[r²SCAN+rVV10] C12H12N2O4 [P-1]: mean atomic volume = 9.0 Å^3/atom
[r²SCAN+U] CoSbF5 [C2/c]: mean atomic volume = 13.4 Å^3/atom
[r²SCAN] hexagonal FeCrB [P6̄2m]: mean atomic volume = 9.1 Å^3/atom
[r²SCAN+rVV10] monoclinic La₂Cl₅ [P2₁/m]: mean atomic volume = 27.7 Å^3/atom
[r²SCAN] Sr2Ir4GeSb3 [P-4m2]: mean atomic volume = 21.2 Å^3/atom
[r²SCAN] monoclinic Zn₂Zr₄O [C2/m]: mean atomic volume = 17.5 Å^3/atom
[r²SCAN] Mg2Pd2Zn [Immm]: mean atomic volume = 17.1 Å^3/atom
[r²SCAN+U] tetragonal SnTiCrO₆ [P4₂nm]: mean atomic volume = 10.7 Å^3/atom
[r²SCAN+rVV10] orthorhombic InSrTlTe₃ [Cmcm]: mean atomic volume = 36.2 Å^3/atom
[r²SCAN] cubic IrTi₆Sb [Pm3̄]: mean atomic volume = 16.6 Å^3/atom
[r²SCAN] rhombohedral CrIn₃Mg₂S₈ [R3̄m]: mean atomic volume = 21.6 Å^3/atom
[r²SCAN+rVV10] trigonal Tl₂GeAs₂S₆ [P3̄]: mean atomic volume = 23.8 Å^3/atom